PbSbAsO6 in P312, +2% biaxial strain in the (0001) plane | PBE | lattice parameter a: 5.290 Å | c-axis lattice parameter: 5.403 Å | theoretical density: 6.338 g/cm³ | avg. NN distance rNN: 1.993 Å | d_min(Pb–first shell): 2.604 Å | longest Pb bond length in the first coordination shell: 2.604 Å
trigonal hafnium zirconium selenide (Hf2ZrSe6) in P-3m1 | PBE+D3(BJ) | lattice parameter a: 3.722 Å | c-axis lattice parameter: 18.20 Å | theoretical density: 7.013 g/cm³ | avg. NN distance rNN: 2.673 Å | d_min(Zr–first shell): 2.682 Å | longest Zr bond length in the first coordination shell: 2.682 Å